Relaxed structures from a DFT study of interstitial H at the Frank partial of interstitial type in C (Fd-3m)

They can include metastable forms and reference structures, such as a clean host or a free molecule. Learned potentials proposed many of the starting structures, and made any amorphous part.

The defect in the dipole's cell (C624H, charge -1), relaxed in r2SCAN:
625
Lattice="13.1884 -13.3421 0.0001 13.2961 13.3421 0.0001 0 0 10.0687" pbc="T T T"
C 16.673 -8.159 0.005
C 16.701 -6.635 0.032
C 12.281 -6.465 0.007
C 9.332 -6.059 0
C 13.755 -5.969 0.023
C 9.316 -4.497 0.026
C 10.793 -3.913 0.046
C 18.403 2.291 0.011
C 15.325 3.937 0.04
C 12.342 4.426 0.048
C 16.796 4.551 0.016
C 12.349 5.967 0.021
C 13.825 6.474 0.005
C 9.407 6.624 0.031
C 9.432 8.152 0.006
C 18.185 -6.264 0.055
C 18.21 -4.706 0.074
C 13.765 -4.434 0.051
C 19.688 -4.341 0.077
C 15.253 -3.976 0.069
C 19.742 -2.775 0.096
C 15.272 -2.428 0.098
C 10.787 -2.344 0.079
C 16.752 -1.981 0.133
C 7.783 -1.937 0.083
C 12.294 -1.818 0.088
C 12.311 -0.251 0.115
C 13.819 0.254 0.116
H 18.474 1.124 0.138
C 13.834 1.824 0.085
C 9.323 1.922 0.127
C 10.827 2.389 0.097
C 15.346 2.359 0.073
C 6.37 2.74 0.092
C 10.846 3.954 0.066
C 6.425 4.318 0.073
C 7.901 4.685 0.07
C 7.925 6.247 0.054
C 16.786 -0.417 0.22
C 9.331 0.307 0.191
C 7.853 -0.164 0.294
C 18.242 -0.201 0.382
C 5.328 -0.897 1.007
C 20.733 0.909 1.004
C 23.562 -1.251 1.146
C 3.873 -0.719 1.072
C 22.225 -0.707 1.099
C 3.863 0.716 1.094
C 22.202 0.733 1.076
C 2.527 1.26 1.144
C 12.987 -12.576 1.158
C 15.845 -10.585 1.205
C 11.579 -10.529 1.189
C 13.002 -10.009 1.204
C 8.635 -8.685 1.215
C 13.01 -8.496 1.233
C 10.09 -8.064 1.23
C 14.471 -8.017 1.249
C 7.139 -6.286 1.239
C 7.118 -4.736 1.243
C 4.118 -3.127 1.188
C 21.949 -3.117 1.229
C 23.441 -2.753 1.208
C 5.548 -2.383 1.181
C 24.9 1.278 1.152
C 20.545 2.422 1.171
C 4.155 3.113 1.225
C 21.978 3.153 1.186
C 19.004 4.8 1.24
C 18.977 6.341 1.24
C 11.631 8.018 1.248
C 16.013 8.089 1.229
C 13.09 8.504 1.232
C 17.471 8.72 1.216
C 13.094 10.018 1.204
C 14.515 10.542 1.189
C 14.484 12.077 1.151
C 13.101 12.586 1.158
C 17.394 -8.731 1.261
C 18.913 -6.861 1.315
C 10.073 -6.532 1.254
C 14.489 -6.498 1.277
C 15.974 -6.07 1.296
C 11.542 -5.964 1.271
C 20.413 -4.951 1.314
C 15.994 -4.527 1.323
C 11.538 -4.417 1.299
C 17.484 -4.117 1.346
C 8.568 -4.027 1.288
C 13.028 -3.901 1.315
C 8.537 -2.413 1.331
C 13.038 -2.345 1.343
C 10.038 -1.829 1.348
C 16.111 1.844 1.323
C 13.084 2.346 1.338
C 17.605 2.517 1.298
C 13.086 3.903 1.311
C 8.623 4.089 1.338
C 17.539 4.094 1.292
C 14.577 4.431 1.294
C 10.112 4.508 1.32
C 5.698 4.929 1.311
C 14.567 5.979 1.268
C 10.133 6.058 1.294
C 11.616 6.495 1.275
C 16.035 6.563 1.252
C 7.199 6.842 1.315
C 8.713 8.722 1.264
C 17.516 -2.545 1.388
C 14.545 -1.858 1.359
C 14.562 -0.276 1.383
C 10.066 -0.233 1.412
C 16.068 0.215 1.41
C 11.565 0.275 1.381
C 11.572 1.848 1.356
C 7.088 2.093 1.423
C 8.587 2.498 1.376
C 19.027 -2.159 1.46
C 18.97 -0.567 1.678
C 7.121 0.436 1.665
C 5.73 -0.064 2.156
C 20.352 0.052 2.156
C 21.459 -1.047 2.348
C 4.633 1.049 2.342
C 13.664 -12.064 2.42
C 3.352 -2.723 2.434
C 3.245 -1.238 2.362
C 1.854 -0.75 2.397
C 24.241 -0.748 2.406
C 1.848 0.757 2.404
C 24.232 0.762 2.397
C 22.839 1.252 2.362
C 22.743 2.742 2.432
C 12.426 12.074 2.42
C 13.707 -10.527 2.457
C 10.859 -10.033 2.453
C 15.151 -10.048 2.47
C 15.19 -8.551 2.502
C 10.834 -8.528 2.482
C 16.673 -8.159 2.523
C 12.283 -7.988 2.497
C 7.871 -6.729 2.497
C 16.701 -6.635 2.55
C 12.283 -6.463 2.524
C 9.33 -6.066 2.518
C 13.759 -5.965 2.541
C 9.314 -4.5 2.543
C 6.381 -4.308 2.489
C 6.322 -2.753 2.477
C 21.241 -2.527 2.483
C 4.863 2.518 2.477
C 19.785 2.788 2.467
C 19.733 4.351 2.485
C 16.798 4.548 2.541
C 21.189 5.075 2.482
C 12.349 5.967 2.538
C 16.777 6.104 2.518
C 13.824 6.473 2.522
C 9.407 6.624 2.549
C 18.241 6.771 2.497
C 13.819 7.999 2.496
C 9.433 8.152 2.524
C 18.216 8.303 2.484
C 15.267 8.547 2.482
C 10.913 8.551 2.502
C 15.237 10.049 2.453
C 10.948 10.052 2.471
C 12.389 10.536 2.458
C 18.185 -6.266 2.574
C 18.211 -4.71 2.594
C 13.77 -4.426 2.569
C 19.691 -4.35 2.603
C 15.264 -3.963 2.587
C 10.792 -3.915 2.563
C 19.744 -2.791 2.626
C 15.287 -2.398 2.619
C 10.785 -2.345 2.597
C 7.783 -1.937 2.6
C 12.293 -1.819 2.605
C 12.309 -0.251 2.631
C 13.817 0.253 2.63
C 13.834 1.823 2.598
C 9.323 1.921 2.644
C 18.345 1.99 2.56
C 10.827 2.389 2.614
C 15.35 2.353 2.582
C 6.371 2.74 2.61
C 15.326 3.933 2.556
C 10.846 3.954 2.583
C 6.425 4.317 2.591
C 12.342 4.425 2.565
C 7.901 4.685 2.588
C 7.926 6.246 2.572
C 16.786 -1.944 2.651
C 16.786 -0.321 2.714
C 9.331 0.307 2.708
C 7.853 -0.164 2.811
C 18.265 0.102 2.815
C 5.328 -0.897 3.524
C 20.759 0.906 3.526
C 3.873 -0.719 3.589
C 22.229 -0.708 3.615
C 3.863 0.716 3.611
C 22.215 0.729 3.592
C 12.987 -12.576 3.675
C 15.845 -10.585 3.722
C 11.58 -10.528 3.706
C 13.003 -10.009 3.721
C 8.634 -8.692 3.733
C 13.011 -8.495 3.75
C 10.089 -8.065 3.747
C 4.118 -3.127 3.706
C 21.949 -3.116 3.746
C 23.442 -2.754 3.725
C 5.548 -2.383 3.698
C 23.565 -1.253 3.664
C 2.527 1.26 3.661
C 24.901 1.278 3.669
C 20.552 2.403 3.693
C 4.155 3.113 3.742
C 21.981 3.148 3.704
C 16.013 8.09 3.746
C 13.09 8.504 3.749
C 17.471 8.72 3.733
C 13.094 10.018 3.721
C 14.515 10.543 3.706
C 14.484 12.077 3.668
C 13.101 12.587 3.675
C 17.394 -8.731 3.779
C 14.473 -8.016 3.766
C 18.913 -6.862 3.833
C 10.072 -6.533 3.771
C 14.491 -6.495 3.794
C 7.136 -6.294 3.755
C 15.976 -6.065 3.813
C 11.542 -5.964 3.788
C 20.414 -4.953 3.834
C 7.117 -4.74 3.76
C 15.999 -4.517 3.84
C 11.538 -4.417 3.816
C 8.567 -4.03 3.806
C 13.03 -3.898 3.832
C 8.537 -2.413 3.848
C 17.585 2.434 3.825
C 13.085 3.903 3.828
C 17.546 4.063 3.796
C 14.577 4.428 3.81
C 10.112 4.508 3.837
C 18.996 4.775 3.755
C 5.698 4.929 3.829
C 14.567 5.978 3.785
C 10.133 6.058 3.811
C 18.975 6.33 3.754
C 11.616 6.495 3.792
C 16.034 6.562 3.77
C 7.2 6.841 3.834
C 11.631 8.018 3.765
C 8.713 8.723 3.782
C 17.489 -4.105 3.861
C 17.525 -2.514 3.9
C 13.04 -2.342 3.86
C 10.038 -1.83 3.865
C 14.548 -1.848 3.877
C 14.558 -0.272 3.9
C 10.066 -0.234 3.929
C 16.057 0.234 3.93
C 11.565 0.275 3.898
C 11.572 1.847 3.873
C 16.089 1.84 3.854
C 7.088 2.092 3.94
C 13.084 2.346 3.854
C 8.587 2.498 3.893
C 8.623 4.089 3.856
C 19.023 -2.118 3.951
C 18.982 -0.449 4.192
C 7.121 0.436 4.183
C 5.73 -0.064 4.674
C 20.364 0.07 4.679
C 13.664 -12.064 4.937
C 3.245 -1.237 4.879
C 21.461 -1.043 4.866
C 1.854 -0.75 4.914
C 24.242 -0.748 4.924
C 1.848 0.758 4.922
C 24.234 0.762 4.916
C 4.633 1.049 4.859
C 22.843 1.251 4.882
C 12.426 12.074 4.938
C 13.707 -10.527 4.974
C 10.86 -10.033 4.97
C 15.151 -10.048 4.987
C 10.835 -8.528 4.999
C 15.19 -8.55 5.019
C 16.674 -8.158 5.04
C 12.284 -7.988 5.014
C 7.869 -6.732 5.013
C 12.283 -6.462 5.041
C 9.33 -6.067 5.034
C 6.38 -4.309 5.005
C 6.321 -2.754 4.994
C 3.352 -2.722 4.95
C 21.24 -2.519 5
C 4.863 2.518 4.995
C 22.745 2.74 4.951
C 19.784 2.78 4.988
C 19.73 4.342 5.002
C 21.188 5.072 4.998
C 16.779 6.097 5.029
C 13.824 6.473 5.038
C 18.241 6.766 5.011
C 13.819 8 5.013
C 9.433 8.152 5.041
C 18.216 8.301 4.998
C 15.266 8.549 4.998
C 10.913 8.551 5.02
C 10.948 10.052 4.989
C 15.236 10.05 4.97
C 12.389 10.535 4.975
C 16.702 -6.632 5.066
C 18.186 -6.262 5.09
C 13.76 -5.963 5.057
C 18.211 -4.701 5.109
C 9.313 -4.501 5.06
C 13.772 -4.423 5.085
C 19.687 -4.335 5.113
C 15.267 -3.957 5.104
C 10.793 -3.915 5.08
C 19.736 -2.755 5.136
C 15.29 -2.391 5.135
C 10.785 -2.345 5.114
C 7.782 -1.938 5.117
C 12.294 -1.818 5.123
C 12.309 -0.25 5.149
C 13.815 0.255 5.149
C 13.829 1.824 5.119
C 18.332 1.971 5.104
C 10.828 2.389 5.131
C 15.338 2.356 5.107
C 6.371 2.739 5.127
C 15.324 3.93 5.074
C 10.846 3.954 5.1
C 6.425 4.317 5.108
C 12.342 4.425 5.082
C 16.8 4.53 5.052
C 7.901 4.684 5.105
C 12.349 5.967 5.055
C 7.926 6.245 5.089
C 9.407 6.624 5.066
C 16.791 -1.929 5.167
C 16.783 -0.305 5.232
C 9.331 0.307 5.226
C 9.324 1.921 5.161
C 7.853 -0.164 5.328
C 18.255 0.155 5.341
C 5.328 -0.897 6.041
C 20.761 0.912 6.05
C 3.873 -0.719 6.106
C 22.227 -0.707 6.135
C 3.863 0.716 6.128
C 22.216 0.731 6.112
C 12.988 -12.576 6.193
C 15.845 -10.585 6.239
C 11.581 -10.528 6.224
C 13.003 -10.008 6.238
C 8.635 -8.691 6.249
C 4.118 -3.127 6.222
C 23.441 -2.753 6.242
C 5.548 -2.382 6.215
C 23.564 -1.252 6.182
C 2.527 1.26 6.178
C 24.901 1.278 6.187
C 20.553 2.408 6.214
C 21.982 3.15 6.221
C 17.471 8.721 6.248
C 13.094 10.018 6.238
C 14.515 10.543 6.223
C 14.483 12.077 6.186
C 13.101 12.587 6.193
C 17.394 -8.731 6.296
C 13.012 -8.494 6.267
C 10.09 -8.065 6.263
C 14.473 -8.015 6.282
C 18.913 -6.861 6.348
C 10.073 -6.533 6.288
C 14.492 -6.494 6.31
C 7.136 -6.293 6.271
C 15.977 -6.064 6.329
C 11.543 -5.963 6.305
C 20.412 -4.949 6.347
C 7.117 -4.739 6.276
C 11.539 -4.416 6.333
C 8.568 -4.029 6.322
C 13.031 -3.897 6.348
C 21.948 -3.114 6.263
C 4.155 3.113 6.259
C 13.084 3.903 6.345
C 17.544 4.07 6.312
C 14.575 4.43 6.328
C 18.995 4.778 6.271
C 5.698 4.929 6.345
C 14.566 5.979 6.3
C 10.133 6.058 6.328
C 18.975 6.332 6.269
C 11.616 6.495 6.31
C 16.033 6.565 6.281
C 7.199 6.843 6.347
C 11.631 8.018 6.283
C 16.012 8.091 6.259
C 13.09 8.504 6.266
C 8.712 8.724 6.298
C 16 -4.515 6.356
C 17.489 -4.102 6.376
C 17.525 -2.508 6.416
C 8.537 -2.413 6.365
C 13.04 -2.341 6.377
C 10.038 -1.829 6.382
C 14.549 -1.846 6.395
C 14.558 -0.27 6.419
C 10.066 -0.233 6.447
C 11.565 0.275 6.417
C 11.572 1.848 6.391
C 16.085 1.845 6.38
C 13.083 2.347 6.374
C 17.581 2.445 6.354
C 8.587 2.498 6.41
C 8.623 4.089 6.373
C 10.112 4.508 6.354
C 19.022 -2.109 6.466
C 16.054 0.238 6.453
C 7.088 2.092 6.457
C 18.978 -0.432 6.725
C 7.121 0.436 6.7
C 5.73 -0.064 7.191
C 20.359 0.077 7.204
C 3.245 -1.238 7.396
C 21.456 -1.042 7.385
C 1.854 -0.75 7.431
C 24.241 -0.748 7.442
C 1.848 0.757 7.439
C 24.232 0.762 7.435
C 4.633 1.049 7.377
C 22.841 1.253 7.403
C 13.664 -12.064 7.455
C 13.707 -10.527 7.491
C 10.86 -10.032 7.487
C 15.151 -10.048 7.504
C 15.19 -8.55 7.536
C 10.835 -8.527 7.516
C 12.284 -7.988 7.531
C 7.871 -6.728 7.529
C 6.381 -4.307 7.521
C 6.322 -2.753 7.51
C 3.352 -2.723 7.468
C 21.239 -2.522 7.516
C 4.863 2.518 7.512
C 22.745 2.743 7.468
C 19.787 2.793 7.507
C 19.734 4.355 7.517
C 21.19 5.077 7.514
C 16.774 6.109 7.538
C 18.241 6.774 7.525
C 13.819 8 7.53
C 18.216 8.304 7.513
C 15.267 8.547 7.514
C 10.913 8.552 7.537
C 15.237 10.049 7.487
C 10.947 10.053 7.506
C 12.389 10.536 7.492
C 12.425 12.074 7.456
C 16.674 -8.158 7.556
C 16.702 -6.634 7.583
C 12.283 -6.462 7.558
C 18.185 -6.263 7.605
C 9.331 -6.065 7.55
C 13.76 -5.964 7.574
C 18.21 -4.704 7.623
C 9.314 -4.5 7.577
C 13.771 -4.424 7.602
C 19.688 -4.341 7.621
C 15.266 -3.959 7.62
C 10.793 -3.914 7.597
C 19.737 -2.772 7.648
C 10.786 -2.344 7.63
C 7.783 -1.937 7.634
C 12.294 -1.818 7.64
C 13.833 1.825 7.64
C 18.331 2.006 7.628
C 10.827 2.389 7.649
C 15.344 2.359 7.631
C 6.371 2.74 7.644
C 15.323 3.938 7.591
C 10.846 3.954 7.618
C 6.425 4.318 7.625
C 12.342 4.426 7.6
C 16.793 4.56 7.559
C 7.901 4.685 7.622
C 12.349 5.967 7.573
C 7.925 6.247 7.605
C 13.824 6.474 7.556
C 9.407 6.625 7.583
C 9.432 8.153 7.558
C 15.29 -2.394 7.652
C 16.791 -1.934 7.684
C 12.31 -0.25 7.667
C 9.331 0.307 7.743
C 13.819 0.255 7.67
C 9.323 1.922 7.679
C 16.785 -0.307 7.755
C 7.853 -0.164 7.845
C 18.243 0.152 7.882
C 5.328 -0.897 8.558
C 3.873 -0.719 8.624
C 3.863 0.716 8.646
C 22.207 0.733 8.632
C 20.746 0.916 8.576
C 12.987 -12.576 8.71
C 11.58 -10.528 8.741
C 4.118 -3.127 8.739
C 5.548 -2.383 8.732
C 23.561 -1.251 8.698
C 22.223 -0.705 8.653
C 2.527 1.26 8.695
C 24.9 1.278 8.705
C 20.557 2.429 8.733
C 21.983 3.155 8.737
C 14.515 10.542 8.74
C 14.484 12.077 8.703
C 13.101 12.586 8.71
C 15.845 -10.585 8.757
C 13.002 -10.009 8.755
C 8.638 -8.684 8.766
C 17.394 -8.73 8.813
C 13.011 -8.495 8.784
C 10.091 -8.063 8.779
C 14.472 -8.017 8.799
C 10.074 -6.531 8.805
C 14.49 -6.497 8.827
C 7.139 -6.285 8.788
C 15.975 -6.068 8.845
C 11.542 -5.964 8.822
C 7.118 -4.736 8.792
C 11.538 -4.417 8.849
C 8.569 -4.027 8.839
C 21.948 -3.115 8.78
C 23.441 -2.752 8.759
C 4.155 3.113 8.776
C 17.53 4.108 8.806
C 14.576 4.432 8.846
C 19.002 4.805 8.783
C 14.566 5.98 8.819
C 10.133 6.058 8.845
C 18.977 6.343 8.783
C 11.616 6.495 8.827
C 16.034 6.564 8.8
C 11.631 8.018 8.8
C 16.013 8.09 8.779
C 13.09 8.504 8.784
C 8.712 8.724 8.815
C 17.471 8.72 8.766
C 13.094 10.018 8.756
C 18.913 -6.86 8.865
C 20.412 -4.948 8.863
C 15.996 -4.523 8.873
C 17.487 -4.109 8.891
C 13.029 -3.9 8.865
C 17.524 -2.528 8.928
C 8.537 -2.412 8.882
C 13.039 -2.343 8.893
C 14.547 -1.855 8.912
C 10.039 -1.829 8.899
C 14.566 -0.273 8.941
C 11.565 0.275 8.934
C 11.572 1.848 8.909
C 16.107 1.857 8.905
C 13.083 2.347 8.892
C 8.587 2.498 8.927
C 17.595 2.548 8.853
C 13.085 3.904 8.863
C 8.623 4.089 8.89
C 10.112 4.508 8.871
C 5.698 4.93 8.862
C 7.198 6.844 8.865
C 19.041 -2.142 8.956
C 10.066 -0.233 8.964
C 16.074 0.224 8.983
C 7.088 2.093 8.974
C 7.121 0.436 9.217
C 18.98 -0.518 9.267
C 5.73 -0.064 9.708
C 20.345 0.063 9.722
C 3.245 -1.238 9.913
C 21.456 -1.044 9.902
C 1.854 -0.75 9.948
C 4.633 1.049 9.894
C 22.838 1.253 9.918
C 13.664 -12.064 9.972
C 13.707 -10.527 10.009
C 10.858 -10.033 10.005
C 15.151 -10.048 10.021
C 10.834 -8.528 10.033
C 12.282 -7.989 10.048
C 7.879 -6.716 10.048
C 6.381 -4.307 10.04
C 6.322 -2.753 10.028
C 3.352 -2.723 9.985
C 21.241 -2.525 10.034
C 24.24 -0.747 9.958
C 1.848 0.757 9.956
C 24.23 0.762 9.951
C 4.863 2.518 10.029
C 22.742 2.743 9.985
C 19.796 2.886 10.016
C 19.767 4.405 10.033
C 21.196 5.101 10.031
C 18.242 6.772 10.046
C 13.819 8 10.048
C 18.216 8.303 10.033
C 15.267 8.547 10.033
C 15.237 10.049 10.004
C 10.947 10.053 10.023
C 12.389 10.536 10.009
C 12.425 12.074 9.972
C 15.19 -8.551 10.053
C 16.777 6.104 10.065
C 10.913 8.552 10.054
